FeCO3 (space group C2/c), at 600 K
functional: r²SCAN+U
frequency ω at which the normalized cumulative κL of 100 nm grains reaches 50%: 117 cm-1
frequency ω at which the normalized cumulative κL of 100 nm grains reaches 90%: 263 cm-1